amorphous SiO2 surface with an OH density of 4.1 nm⁻², reaction O-H* + CoCp2 → O-Co(C5H5)* + CpH (CoCp2 = bis(cyclopentadienyl)cobalt) at a full inhibitor layer of (dimethylamino)trimethylsilane (bound by SiMe3(NMe2) + H* → SiC3H9* + C2H7N; 2.8 per nm²), less one molecule per cell,, in-plane cell area 1.45 nm²; HSE06-D3(BJ)//r2SCAN+rVV10 (remark: not checked against measurements; its electronic state is in doubt; one patch of a glass that a learned potential made; the slab has a lower form); reaction energy from the separated reactants to the separated products: 0.99 eV